Computed values

Formula & Space group & Method & Result \\
\hline
ErNi4P2 & P42/mnm & DFT-r2SCAN & intrinsic (phonon-limited) resistivity along the easy transport direction at room temperature 36.25 μΩ cm \\
I1 Pr3 S8 Si2(20$\bar{1}$) slab & #15 & r2SCAN+rVV10 & surface energy γ 0.54 J m-2 \\
As1 S1 Sc2 & #166 & DFT-r2SCAN & E$_{form}$ -1.88 eV per atom \\
TaSbO4 & I41/amd & DFT-r2SCAN & clamped-ion permittivity ε$_{∞}$ computed with the r2SCAN functional 5.30 \\